Q: What does PET-MAD-S 1.6 (machine-learned potential) give for LaAu4In2 (I4/mmm, No. 139)?
A: The ΔEf is -0.5 eV/atom.

Q: What does PBE0 give for CuIn3Sb2Se2 (P-4m2, No. 115) (remark: doubtful: the run may have ended in a false, metastable or unconverged electronic or spin state)?
A: The computed band gap is 0.0 eV.

Task: estimate the TPSS result for CaNiSn (P4/nmm, No. 129) (-1% axial strain in the [001] direction).
Answer: computed band gap 0.0 eV

Task: estimate the BEEF-vdW result for ZrV5 (Cmmm, No. 65).
Answer: near-Fermi-level density of states (DOS, window half-width ≈ 0.2 eV) 1.856 states/eV per atom

Task: estimate the r2SCAN result for SrAuBi (P-6m2, No. 187).
Answer: ΔEf -0.8 eV/atom

Q: What does r2SCAN give for Sc4Pt3Zn (P4/mmm, No. 123) (ε_biax = -1.6% in the (001) plane)?
A: The out-of-plane strain ε⊥ for the (001) orientation is 1.851 %.

Q: What does PBEsol give for α-caesium perrhenate?
A: The softest optical mode frequency at q = 0 (negative if unstable) is -57.44 cm^-1, the ε∞ (isotropic average) is 2.664, the polarization-averaged long-wavelength refractive index is 1.632 and the optical anisotropy Δn (ne − no) is -0.004.

Task: estimate the r2SCAN result for stannite Cu2ZnSiTe4 (I-42m).
Answer: length of lattice vector a 5.978 Å, unit-cell edge length c 11.90 Å, mass density 5.707 g/cm3 and mean nearest-neighbour distance 2.570 Å
Experiment gives it a = 5.972, c = 11.797 Å (stannite, 300 K) and a density of 5.77 g/cm³ (stannite, 300 K, X-ray).

Task: estimate the PBEsol result for MgBAsO5 (P3_121, No. 152).
Answer: ΔEf -2.0 eV/atom

Q: What does PBEsol give for ordered K0.2Na0.8I (Immm, No. 71)?
A: The compression modulus is 16 GPa.

Task: estimate the r2SCAN result for ScCu2Zn (Pm-3m, No. 221).
Answer: near-Fermi-level density of states (DOS, window half-width ≈ 0.4 eV) 0.476 states/eV per atom and energy difference ΔE with respect to the Fm-3m ordered configuration 60.77 meV atom⁻¹

Q: What does MACE-MPA-0 (machine-learned potential) give for NbAu (P4/mmm)?
A: The volume per atom is 18 A^3/atom.

Q: What does OFR2 give for Ni3Si (trinickel silicide) (Pm-3m, No. 221) (sheared by +3.6% between the [110] and [001] axes)?
A: The near-Fermi-level density of states (DOS, window half-width ≈ 0.2 eV) is 0.559 states/eV per atom, the average electron speed at the Fermi level is 1.533 10⁵ m/s, the strain energy per atom is 6.180 meV atom⁻¹ and the τ_shear is 5.294 GPa.

Q: What does r2SCAN give for CoPt7 (Fm-3m, No. 225)?
A: The softest optical mode frequency at q = 0 (negative if unstable) is 76.37 cm^-1.

Task: estimate the MS-PBEl result for Ag2AuIn4 (C2/m, No. 12).
Answer: volume per atom 23 A^3/atom

Task: estimate the PBEsol+DMFT result for FeCSi (C2/m, No. 12) (at the lattice parameters of FeBSi).
Answer: largest persistent d-electron local moment in the paramagnet 0.414 Bohr magnetons, largest instantaneous d-shell magnetic moment 1.694 Bohr magnetons and quasiparticle mass enhancement 1/Z 1.533